First-principles data

DFT-HSE06 gives Pb₂SSeSnTe in Cmcm, no. 63 a mean nearest-neighbour (NN) distance of tellurium for a coordination number of 6 of 3.172 Å.

DFT-r2SCAN gives CdSe₃Sn₅Te₃ in P1, no. 1 a mean nearest-neighbour (NN) distance of tellurium for a coordination number of 6 of 3.209 Å.

DFT-r2SCAN gives CaPb₂SnTe₄ in P2/m, no. 10 a mean nearest-neighbour (NN) distance of tellurium for a coordination number of 6 of 3.236 Å.

DFT-HSE06 gives Sr8S2Te5Se in Immm a mean nearest-neighbour (NN) distance of tellurium for a coordination number of 6 of 3.270 Å.

DFT-r2SCAN predicts that Cd₅SSe₂Te₂ in Cm, no. 8 has a mean nearest-neighbour (NN) distance of tellurium for a coordination number of 6 of 3.016 Å and a mean nearest-neighbour (NN) distance of selenium for a coordination number of 6 of 2.879 Å.